Computed values

V2B3 (1 3 1) (#63) by the study of adsorption in HSE06 (starting from r²SCAN's structures) → adsorption energy of H by HSE06 -0.694 eV, adsorption energy of CO by HSE06 -1.37 eV, adsorption energy of H less that of CO by HSE06 0.68 eV